Computed values

HSE06 hybrid DFT run on PbTi2O5 in Pmmn finished: calculated widest band gap in the vicinity of the Fermi level = 4.067 eV, calculated energy separation between the highest filled and lowest empty states = 4.067 eV
DFT (PBEsol) run on Pt7Ag6(10-11) surface in R-3m, film 4.5 angstroms in thickness finished: surface formation energy = 1.59 J/m2
HSE06 hybrid DFT run on RbBeI3 in C2/m finished: a-axis length = 12.92 Å, lattice constant b = 10.25 Å, c-axis lattice parameter = 6.285 Å, mass density = 3.813 g cm⁻³, mean nearest-neighbour (NN) spacing = 2.677 Å, conventional unit cell angle β = 96.16 °
r2SCAN meta-GGA run on Ta2Mo5 in R-3m, neutral molybdenum vacancy defect (next to 2 Mo and 6 Ta), cell size N_atoms = 28 finished: density of states within about 0.4 eV of the Fermi energy = 0.578 states/eV per atom
HSE06 hybrid DFT run on Ta5W4Pd(110) surface in P4/mmm, film 9.1 angstroms in thickness (remark: doubtful: it includes the strain energy of another functional's geometry) finished: surface formation energy = 2.93 J/m2
HSE06 hybrid DFT run on GeSi3 in Cmme finished: calculated bandgap = 0.71 eV
r2SCAN meta-GGA run on A15 Nb3Te, rhenium-for-niobium substitution, substitution level 1/24 finished: density of states within about 0.4 eV of the Fermi energy = 0.518 states/eV per atom
HSE06 hybrid DFT run on Mg3ScNi4(110) surface in P4/mmm, film 4.4 angstroms in thickness finished: work function φ = 3.27 eV
HSE06+D3(BJ) run on Cu2MoCl6 in R-3, 2D sheet, 1-layer-thick film finished: magnetization M = 0.22 μ_B/atom
DFT (PBEsol) run on Ba3Pb2Nb4O15 in P3m1 finished: formation energy from the elements = -2.67 eV atom⁻¹
WC run on ZrGeO4 in C2/c, ruthenium-for-zirconium substitution, substitution level 1/4 finished: total spin magnetic moment of the cell = 2 μ_B, maximum atom-resolved spin moment = 1.382 μ_B
r2SCAN meta-GGA run on Hf5Zr3S4 in Cm finished: ΔE_mix vs. P63/mmc Hf2S and P63/mmc Zr2S = 1.514 meV/atom
DFT (PBEsol) run on Ag2HgGeSSe3(010) surface in Cm, film 16.6 angstroms in thickness finished: surface formation energy = 0.33 J/m2
r2SCAN meta-GGA run on MnAlGe(100) surface in Pnma, film 9.3 angstroms in thickness finished: mean nearest-neighbour (NN) spacing = 2.623 Å, slab thickness between the outermost nuclei = 9.158 Å, minimum interatomic distance = 2.573 Å
PET-MAD-S 1.6+D3(BJ) (machine-learned potential) run on MgSnBi2 in I-42d finished: formation energy from the elements = -0.02 eV atom⁻¹
DFT (PBEsol) run on Ba3Pt3Ga in P-1, strontium-for-barium substitution (next to 2 Ga and 6 Pt), substitution level 1/12 finished: substitution energy = -0.07 eV
sX-LDA run on Rb2ZrCl2I4(001) surface in C2/m, film 12.8 angstroms in thickness (remark: doubtful: it includes the strain energy of another functional's geometry) finished: surface formation energy = 0.08 J/m2
DFT (PBEsol) run on ScIrCoIn(110) surface in F-43m, film 4.4 angstroms in thickness finished: magnetization M = 0.18 μ_B/atom
SG4 run on CaLa3Pt2 in Pmc21, (110) surface, 8.6 Å film finished: density of states within about 0.2 eV of the Fermi energy = 1.030 states/eV per atom
MACE-MPA-0 (machine-learned potential) run on USbTe(100) surface in P4/nmm, film 10.6 angstroms in thickness finished: surface formation energy = 0.78 J/m2
HISS run on MgZnTe2 in Pna21, (100) surface, 11.4 Å film (remark: doubtful: it includes the strain energy of another functional's geometry) finished: surface formation energy = 0.31 J/m2
MACE-MPA-0 (machine-learned potential) run on Mg2Cd2HgS5(010) surface in Cm, film 8.2 angstroms in thickness finished: surface formation energy = 0.36 J/m2
PET-OMat-S (machine-learned potential) run on AlVO4 in Cmcm finished: average volume per atom = 11.3 A^3/atom
rev-vdW-DF2 run on Cu2ZnSnSe3Te in Cm, arsenic-for-tellurium substitution, substitution level 1/4 (remark: doubtful: it includes the strain energy of another functional's geometry) finished: substitution energy = 0.50 eV